DFT results

Compound & Space group & Case & Theory & Energy relative to the unstrained cell [meV/atom] & Mean in-plane stress, positive in tension [GPa] \\
\hline
RbGaH$_{4}$ & F-43m & (111) biaxial strain, ε = -0.5% & SevenNet-l3i5+D3(BJ) (machine-learned potential) & 0.067 & -0.135 \\